{"formula": "La-doped wurtzite GaN with La on 33.3% of cation sites", "case": "0 GPa, Ga₃₂La₁₆N₄₈ quasirandom supercell, single configuration, one polar domain", "xc": "r2SCAN meta-GGA", "remark": "the same calculation in r2SCAN+rVV10 missed its lab check", "piezoelectric coefficient d33 [pm/V]": 11.8, "piezoelectric coefficient d31 [pm/V]": -7.7, "piezoelectric coefficient d15 [pm/V]": -18.9, "d33,f of a substrate-clamped film along the c axis [pm/V]": 4.57}
{"formula": "polar orthorhombic (Pca21) ZrO2 with Nd on 6.25% of the cation sites and compensating vacancies on 1.56% of the O sites", "case": "stress-free, one quasi-random Zr30Nd2O63 cell, single domain, axis 1 the long one and 3 along the polarization as counted from fluorite", "xc": "r2SCAN+rVV10", "remark": "not checked against measurements", "piezoelectric coefficient d33 [pm/V]": -3.2, "piezoelectric coefficient d31 [pm/V]": -2.0, "piezoelectric coefficient d32 [pm/V]": -3.6, "piezoelectric coefficient d15 [pm/V]": -3.2, "piezoelectric coefficient d24 [pm/V]": 8.6, "d33,f of a substrate-clamped film along the c axis [pm/V]": -4.98}
{"formula": "C-substituted Pca2₁ Hf₀.₅Zr₀.₅O₂, 12.5% of cation sites", "case": "stress-free, one Hf₁₄Zr₁₄C₄O₆₄ SQS, monodomain, 1 = long axis, 3 = polarization direction with fluorite as the nonpolar reference", "xc": "HSE06 hybrid DFT", "remark": "not checked against measurements; uncertain, as one strain is very soft; functionals disagree widely", "piezoelectric coefficient d33 [pm/V]": 0.3}
{"formula": "Er-doped wurtzite GaN with Er on 33.3% of cation sites", "case": "0 GPa, Ga₃₂Er₁₆N₄₈ quasirandom supercell, single configuration, one polar domain", "xc": "r2SCAN meta-GGA", "remark": "the same calculation in r2SCAN+rVV10 missed its lab check", "piezoelectric coefficient d33 [pm/V]": 14.3, "piezoelectric coefficient d31 [pm/V]": -6.1, "piezoelectric coefficient d15 [pm/V]": -4.6, "d33,f of a substrate-clamped film along the c axis [pm/V]": 7.82}